Computed values

We ran PET-OMAD-S (machine-learned potential) on tetragonal ordered InAs0.5P0.5 (P-4m2, tetragonal) (-1.2% biaxial strain in the (001) plane) (remark: without LO-TO splitting) and found that its highest zone-center phonon is 302 cm⁻¹.

We ran SevenNet-l3i5 (machine-learned potential) on Li2MnO2 (P-3m1) (+0.5% uniaxial strain along [0001]) (remark: without LO-TO splitting) and found that its highest zone-center phonon is 540 cm⁻¹.

We ran MACE-MPA-0+D3(BJ) (machine-learned potential) on trigonal InGaPSb (P3m1, trigonal) (+2.4% biaxial strain in the (0001) plane) (remark: without LO-TO splitting) and found that its highest zone-center phonon is 320 cm⁻¹.

When orthorhombic TaAl (Cmmm, orthorhombic) is calculated with r2SCAN (remark: without LO-TO splitting), the highest zone-center phonon is 311 cm⁻¹.